Calculated properties

## 4H-SiC, O-O pair (O_C–O_i), lowest-energy configuration for each charge state
HSE results
remark: not checked against measurements
hydrostatic strain-induced shift in formation energy for charge state q = 0 at ΔV/V = -1.5%: 216 meV
hydrostatic strain-induced shift in formation energy for charge state q = 0 at ΔV/V = +1.5%: -209 meV
formation energy at -2% (001) biaxial strain relative to the unstrained crystal, q = 0: 486 meV
formation energy at +2% (001) biaxial strain relative to the unstrained crystal, q = 0: -522 meV
change in defect formation energy at -1% strain under uniaxial stress along [100] for charge state 0, most favorable orientation: 11 meV
change in defect formation energy at +1% strain under uniaxial stress along [100] for charge state 0, most favorable orientation: -149 meV